DFT results

CoRuAu₂ in I-4m2 by DFT-HSE06 -> computed Eg 0.00 eV
Zr₂Se in P6₃/mmc by optB88-vdW -> computed Eg 0.00 eV